First-principles data

crystal	space group	theory	result
BeAl2Te4	I-4, tetragonal	DFT (r2SCAN)	density 4.66 g/cm³; energy above competing phases 4 meV/atom; cohesive energy 3.40 eV/atom
CaBi3	Pm-3m, cubic	r2SCAN+rVV10	density 9.18 g/cm³; energy above competing phases 56 meV/atom; cohesive energy 2.89 eV/atom; states at Fermi level 0.40 per eV per atom
Cr6O11	P-1, triclinic	DFT (r2SCAN)	density 4.98 g/cm³; energy above competing phases 8 meV/atom; cohesive energy 5.32 eV/atom
ScIn(BO3)2	R-3, rhombohedral	DFT (r2SCAN)	density 4.49 g/cm³; energy above competing phases -3 meV/atom; cohesive energy 6.37 eV/atom
C15 CaPd2	Fd-3m	DFT (r2SCAN)	density 7.45 g/cm³; energy above competing phases -78 meV/atom; cohesive energy 4.14 eV/atom; states at Fermi level 0.55 per eV per atom
Sc3Hf3N5	C2/m, monoclinic	DFT (r2SCAN)	density 8.90 g/cm³; energy above competing phases 67 meV/atom; cohesive energy 6.93 eV/atom; states at Fermi level 0.29 per eV per atom
SrLaNiRuO6	Pc	r2SCAN+U	density 6.58 g/cm³; energy above competing phases -29 meV/atom
Cu2MoO4	Fddd, orthorhombic	r2SCAN+U	density 4.19 g/cm³; energy above competing phases 76 meV/atom